DFT results

1. monoclinic ordered Sr₀.₅Ca₀.₅O₂ in #5: AMSET without the carriers' screening of phonons (r2SCAN's bands fitted to HSE06's, with spin-orbit coupling) ratio of POP to total scattering rate for holes in the pristine crystal at T = 600 K 97 %, best-to-worst-axis S²σ ratio at 600 K from AMSET, at the hole concentration that maximises the best-axis S²σ 2.6, AMSET best-axis power factor S²σ at optimal hole doping at 600 K 2.2 μW/(cm K²), σ (p = 10¹⁹ cm⁻³, 600 K, AMSET) 1 S/cm, hole mobility at p = 10¹⁹ cm⁻³ and 600 K (AMSET) 1 cm²/Vs